DFT results

| Compound | Space group | Theory | net spin moment [Bohr magnetons per atom] |
|---|---|---|---|
| LiPdAl2 intermetallic | Fm-3m, no. 225 | r2SCAN | 0.00 |